Calculated properties

PBEsol on rescaled r2SCAN geometries run on Ru (P63/mmc), free-standing 1.07 nm thick (0001) film, 5 atomic layers, with 7.9 O atoms/nm² adsorbed in an ordered layer on the top face finished: density of states at the Fermi level (per atom of the conductor) = 0.931 states/(eV atom)
ωB97M-V//ωB97X-D3(BJ) run on the gas-phase ion-pair formation e⁻ + Al(EtCp)Me → AlMe⁺ + EtCp⁻ + e⁻ (remark: not checked against measurements) finished: thermochemical threshold energy at 0 K = 7.93 eV
r2SCAN+rVV10 run on pyridine adsorbed on bare Si0.5Ge0.5(100), with buckled dimers (p(2×2)), coverage 0.82 per nm², intact (remark: one random arrangement of the alloy) finished: deformation energy of the surface = 0.26 eV, deformation energy of the adsorbate = 0.05 eV, interaction energy of the deformed adsorbate and surface = -2.26 eV, nonlocal dispersion term of the adsorption energy = -0.31 eV
r²SCAN run on rutile SnO2 (P42/mnm), Rh on Sn's site, charge -1 (remark: such values missed their lab check, which had only other elements) finished: initial-state Sn 3d binding-energy shift from the perfect crystal (mean over 2 atoms 3.2 Å from the defect's centre) = -0.51 eV, initial-state Sn 3d binding-energy shift from the perfect crystal (mean over 3 atoms 3.7 Å from the defect's centre) = -0.36 eV
transition-state theory on optB88-vdW//r2SCAN+rVV10 run on OH-terminated amorphous Ta2O5 (4.7 OH nm⁻²), bis(2,4-dimethylpentadienyl)ruthenium adsorbed, 1.27 nm² cell (remark: not checked against measurements; one patch of a glass that a learned potential made; the slab has a lower form) finished: Arrhenius activation energy of molecular desorption (250 °C) = 1.37 eV, log10 of the rate constant of molecular desorption in s⁻¹ (150 °C) = 1.9, log10 of the rate constant of molecular desorption in s⁻¹ (250 °C) = 5.1, log10 of the rate constant of molecular desorption in s⁻¹ (350 °C) = 7.2, log10 of the rate constant of molecular desorption in s⁻¹ (450 °C) = 8.7
B2GP-PLYP-D3(BJ)//ωB97X-D3(BJ) run on dissociative attachment of a free electron to BClBr (gas phase, products BBr⁻ and Cl) (remark: not checked against measurements) finished: thermochemical threshold energy at 0 K = 3.41 eV
LDA run on polar orthorhombic (Pca21) HfO2 with Sc on 18.8% of the cation sites and compensating vacancies on 4.69% of the O sites, stress-free, one quasi-random Hf26Sc6O61 cell (remark: not checked against measurements; the polar phase is strongly distorted; a more distorted form of the stress-free polar phase is lower) finished: calculated band gap (counting any defect levels) = 3.9 eV
HSE06 on r2SCAN+rVV10 geometries run on w-AlN:Sc with Sc at 41.7% of cation sites, (0001) film at -1% biaxial strain, one quasi-random Al28Sc20N48 cell, lowest unconstrained path found for polarization reversal in 48 formula units (remark: not checked against measurements) finished: switching barrier = 57.3 meV per formula unit
r²SCAN run on α-quartz SiO2 (P3221), Mg on Si's site next to P on Si's site, charge -1, C1 symmetry, local vibrational mode: the highest of 2, mainly a stretch of O-P (remark: its lab check passed, but had no case like this; may lie within the host's longitudinal optical band) finished: isotope shift of the harmonic wavenumber (¹⁸O in place of ¹⁶O at an O 1.47 Å from the defect's P) = -34.6 cm-1
one-shot HSE06 on r2SCAN+rVV10 orbitals and geometries run on a free-standing (-101) film of 8 cation layers cut from monoclinic (P21/c) ZrO2, with 3 HCl taken up on each face per 35 Å² cell (remark: this method missed its lab check; sensitive to the arrangement of H; the k-mesh can miss a band edge) finished: ionisation energy (from the bulk band edge, mean of both faces) = 9.23 eV
HSE run on sapphire (aluminium oxide), indium at the aluminum position (InAl), charge -1, spin 1/2, about C3 symmetry, nucleus: Al with 6 O at 1.85 to 1.99 Å, 4.84 Å from the atom with the most spin, mean of 3 alike (remark: this charge is never the stable one; the isotropic part lacks core polarization) finished: principal ²⁷Al hyperfine value (smallest in size) = 11.2 MHz, principal ²⁷Al hyperfine value (middle in size) = 11.3 MHz, principal ²⁷Al hyperfine value (largest in size) = 12.3 MHz
r2SCAN+rVV10//rev-vdW-DF2 run on the reaction cyclo[CH2CHCHCHCHCH]* → C6H6* + H* on Al-terminated γ-TiAl(110) (remark: not checked against measurements; the slab's lower magnetic state isn't used) finished: reaction energy (each species adsorbed separately) = -0.89 eV
GGA-PBEsol run on tetragonal-phase ZrO2 (P42/nmc) with substitutional nitrogen on 3.12% of the anion sublattice and 1.56% of oxygen sites left empty as compensating vacancies, clamped to the polar phase's (001) plane at 0% biaxial strain, in its own lowest orientation, Zr32O61N2 cell (remark: not checked against measurements) finished: calculated band gap (counting any defect levels) = 3.6 eV
HSE06 (partly with r2SCAN force constants) + T-matrix and Boltzmann transport run on 4H-carborundum, fluorine at the carbon position (FC), 4H polytype, hexagonal (h) C site, neutral, 1 unpaired electron, F relaxed off the site, 1e20 defects/cm³, averaged over directions (remark: the same calculation in r2SCAN missed its lab check; leaves out scattering by the defect's spin or reorientation; may not be converged in the phonon mesh; from a small supercell, whose images affect the defect strongly; rough, as a distortion around the defect is nearly unstable) finished: reduction of the lattice thermal conductivity at 300 K = 67 %, added thermal resistivity at 300 K = 4.2 m K/kW
r2SCAN ΔSCF on HSE06 geometries run on Si3N4/Al0.25Ga0.75N stack with interfaces on the polar Al0.25Ga0.75N faces, N atom (bonded to 3 Ga at 1.87 to 1.88 Å; 3.6 Å from the defect's centre; 0.8 Å into the Al0.25Ga0.75N from the interface at the N face (000-1) of Al0.25Ga0.75N) at a Si dangling bond (backed by three N) (charge 0; spin moment 1 μB; 1.0 Å into the amorphous Si3N4 from the interface at the N face (000-1) of Al0.25Ga0.75N) in a stack (remark: atoms' shifts narrowly missed their lab check; one small model of the interface; the mean of any spin-split line) finished: core-level N 1s binding-energy shift (relative to the mean line inside the Al0.25Ga0.75N without the defect) = -0.73 eV
rev-vdW-DF2 run on Ru(CH3C(O)CC(CH3)O) adsorbed on Ru/Si-terminated CsCl-type RuSi(110) finished: net Bader charge on the adsorbate = -0.85 e, work function change on adsorption (one adsorbate per 0.97 nm²) = -0.55 eV, highest harmonic wavenumber of the adsorbate = 3060 cm-1
PBE0-D3(BJ) on r2SCAN+rVV10 geometries run on phosphorus-doped oxide (PSG) with 1 P per 8 Si (Si32P4O74 cell), one Ar atom, at one cell's bottleneck, in a ring of 8 Si, 2 P and 10 O atoms, centred 2.11 Å from the nearest atom of the undisturbed glass, closest contact Ar to O 2.81 Å (remark: not checked against measurements; the glass is a bond-switching model) finished: barrier to permeation (highest point of the easiest path through the glass, relative to the free gas) = 1.03 eV, barrier to diffusion (highest point of the easiest path through the glass, relative to the lowest site) = 1.21 eV
ωB97M-V//ωB97X-D3(BJ) run on gas-phase dissociation TiCl3(NMe2)⁻ → TiCl2(NMe2) + Cl⁻ (remark: not checked against measurements) finished: dissociation energy at 0 K = 2.68 eV
rev-vdW-DF2//r2SCAN+rVV10 run on amorphous Si3N4 surface with 4.3 NH2 nm⁻² and 4.3 NH nm⁻², MoCl5 adsorbed on a full inhibitor layer of benzenethiol (bound by PhSH + NH2* → C6H5S* + NH3; 3.4 per nm²), less one molecule per cell,, 1.16 nm² cell (remark: not checked against measurements; one patch of a glass that a learned potential made; the slab has a lower form) finished: molecular adsorption energy (negative if bound) = -1.12 eV
ωB97X-D3(BJ) run on gaseous Pd(PMe3)⁺, doublet, cation of: (trimethylphosphine)palladium finished: Hirshfeld charge on the Pd atom = 0.52 e, Hirshfeld charge on the trimethylphosphine ligand = 0.48 e, Hirshfeld spin population on the Pd atom = 0.80, Hirshfeld spin population on the trimethylphosphine ligand = 0.21
r2SCAN+rVV10 on rev-vdW-DF2 geometries run on bare Ag(111) substrate, ordered monolayer of the thiol C10H5F17S (R-SH → RS* + ½ H2, R = 1H,1H,2H,2H-perfluorodecyl), 2.32 molecules per nm², 1 per cell (remark: not checked against measurements) finished: work function of the uncoated surface = 4.52 eV
HISS run on fluorine substituting for oxygen in amorphous indium gallium zinc oxide (In:Ga:Zn = 1:1:2), at an O site originally bonded to In at 2.04 Å, Zn at 2.07 Å, Zn at 2.10 Å, In at 2.17 Å, Fermi level at the conduction band minimum, against ½F2 and ½O2 (remark: a learned potential made the glass; not checked against measurements; one site in one model) finished: formation energy (charge +1) = -0.46 eV, formation energy (charge -1) = -0.78 eV
B2GP-PLYP-D3(BJ)//ωB97X-D3(BJ) run on the gas-phase dissociative electron attachment e⁻ + c-C4H2F6 → C4HF6 (SMILES FC1(F)[CH]C(F)(F)C1(F)F) + H⁻, parent molecule: 1,1,2,2,3,3-hexafluorocyclobutane (remark: not checked against measurements) finished: thermochemical threshold energy at 0 K = 3.84 eV
rev-vdW-DF2 run on N2/C54-TiSi2(111) (Si-terminated) (remark: this method missed its lab check) finished: adsorption energy (negative if bound) = -0.35 eV, formation energy (against NH3(g) and H2(g)) = 1.33 eV
PBE0-D3(BJ) run on gas-phase reaction BH2(OtBu) → BH(OtBu) + H (remark: not checked against measurements) finished: bond dissociation enthalpy at 298 K = 412.4 kJ/mol, reaction entropy at 298 K and 1 bar = 120 J/(mol K)
r²SCAN run on ferroelectric orthorhombic hafnium dioxide, interstitial hydrogen atom (H_i), charge -1, C1 symmetry, atom: the defect's H, with 3 Hf and 5 O as neighbours finished: on-site force constant (stiffest axis, with all other atoms held) = 9.29 eV/Å², on-site force constant (middle axis, with all other atoms held) = 6.42 eV/Å², on-site force constant (softest axis, with all other atoms held) = 4.29 eV/Å², harmonic zero-point energy with H less that with D = 71 meV
transition-state theory on PBE0-D3(BJ) run on gas-phase reaction MoH6 + NH3 → MoH5(NH2) + H2 (remark: not checked against measurements; the reactants first form a complex; the barrier from the reactants' complex may be much higher) finished: log10 of the rate per molecule in s⁻¹ under 100 Pa of the co-reactant (200 °C) = 6.4, log10 of the rate per molecule in s⁻¹ under 100 Pa of the co-reactant (300 °C) = 5.9, log10 of the rate per molecule in s⁻¹ under 100 Pa of the co-reactant (400 °C) = 5.6
one-shot HSE06 on r2SCAN+rVV10 orbitals and geometries run on unsupported (001) nanosheet comprising 6 cationic layers of t-Hf0.5Zr0.5O2 (P42/nmc), indexed on a 3.6 × 3.6 × 5.2 Å cell, Hf and Zr in alternate planes, with 1 × (O replaced by 2 Cl) on each face per 26 Å² cell (remark: not checked against measurements; the film left that phase as it relaxed, and what it became depends on the search) finished: excess energy per surface area (mean of both faces, relative to the crystal and free HCl and H2O at 0 K) = 0.456 J/m², energy relative to the bulk monoclinic (P21/c) phase and free HCl and H2O at 0 K = 247.2 meV per cation, energy change from the bare film (per O replaced by 2 Cl, taking up HCl and giving off H2O, negative if favorable) = -1.346 eV
PBEsol + defect scattering theory run on trinickel silicide (Pm-3m, #221), nickel self-interstitial (Ni_i) (remark: not checked against measurements; may not be converged with the cell's size; a host atom left its site as it relaxed; another form has nearly the same energy) finished: residual resistivity in the dilute limit = 50.9 μΩ cm per at.%
r2SCAN-D4//PBE0-D3(BJ) run on the gas-phase reaction Hf(OMe)3(OEt) → Hf(OH)(OMe)3 + C2H4 (remark: not checked against measurements) finished: reaction enthalpy at 298 K = 68.0 kJ/mol
scalar-relativistic PBE0 run on an isolated pair of neutral Li and Be atoms, lowest electronic state found, relative to the separate atoms (remark: not checked against measurements) finished: interaction energy (0.05 Å apart) = 2667.5 eV, interaction energy (0.07 Å apart) = 1734.0 eV, interaction energy (0.1 Å apart) = 1069.7 eV, interaction energy (0.125 Å apart) = 778.7 eV, interaction energy (0.15 Å apart) = 595.5 eV, interaction energy (0.2 Å apart) = 381.4 eV
r2SCAN+rVV10 run on clean tungsten (110) surface, reaction Ru(tmm)(CO)3 → C7H5O3Ru* + H* (by C-H scission; Ru(tmm)(CO)3 = tricarbonyl(trimethylenemethane)ruthenium) at a full inhibitor layer of 3-hexyne (bound by hexyne → C6H9* + ½ H2; 3.4 per nm²), 1.48 nm² cell finished: reacting C-H distance at the transition state = 1.40 Å, reacting H-W distance at the transition state = 3.16 Å, reacting C-W distance at the transition state = 2.36 Å